Computed values

r²SCAN+rVV10 run on SnSSe (#15), freestanding sheet, 2L (remark: doubtful) finished: electron effective mass = 0.34 mₑ
PBEsol run on CuAsO4 (#15), neutral Cu-on-As antisite (CuAs), 36-atom cell, chemical potentials of the pure elements finished: energy of formation = 6.1 eV